First-principles data

GFN1-xTB (tight binding) predicts that Si2CGe (P-4m2) has an electronic DOS in a window of about ±0.2 eV centered on the Fermi energy of 0.158 states/eV per atom and an average band velocity magnitude at EF of 2.907 10⁵ m/s.
HSE06 hybrid DFT gives Ba2Au (P-3m1) (+1.5% shear strain between [11-20] and [0001]) an electronic DOS in a window of about ±0.2 eV centered on the Fermi energy of 0.694 states/eV per atom, an average band velocity magnitude at EF of 4.911 10⁵ m/s, a ΔE vs. the undeformed cell of 0.154 meV per atom and a shear stress component of 0.063 GPa.
MS-PBEl predicts that Al4NP2Sb (P3m1) (with the lattice vectors of Ga4NP2Sb) has an electronic DOS in a window of about ±0.2 eV centered on the Fermi energy of 0.082 states/eV per atom.
DFT (PBEsol) predicts that GaCoGe (F-43m) has an electronic DOS in a window of about ±0.2 eV centered on the Fermi energy of 0.653 states/eV per atom, an average band velocity magnitude at EF of 5.829 10⁵ m/s, a VRH shear modulus G of 44.25 GPa, a polycrystalline Young's modulus (Hill) of 120.1 GPa, an elastic modulus C11 of 190.1 GPa and an elastic modulus C12 of 114.7 GPa.